the Bi2RhSr (101) surface (Immm) was studied in r2SCAN+rVV10, where its E_vac − E_F equals 3.1 eV.
the Nb3Ge2 (201) surface (P4/mbm) was studied in r2SCAN meta-GGA, where its E_vac − E_F equals 4.5 eV.
Within r2SCAN meta-GGA, the La2PTe (10-14) surface (R-3m) is found to have an E_vac − E_F of 2.8 eV.
the α-MoSi2 (110) surface (I4/mmm) was studied in r2SCAN+rVV10, where its E_vac − E_F equals 4.2 eV. In the lab, MoSi2 (I4/mmm) shows a work function of 4.73 eV.
the Nb5Ge3C (11-20) surface (P6_3/mcm) was studied in r2SCAN meta-GGA, where its E_vac − E_F equals 4.5 eV.
Within r2SCAN+rVV10, the Sn3HgSbP (100) surface (P2_1/m) is found to have an E_vac − E_F of 4.0 eV.
Within r2SCAN+rVV10, the TaUC2 (001) surface (I4_1/amd) is found to have an E_vac − E_F of 2.8 eV.
The (113) surface of HfCuSiAs (P4/nmm) was studied in r2SCAN+rVV10, where its E_vac − E_F equals 4.5 eV.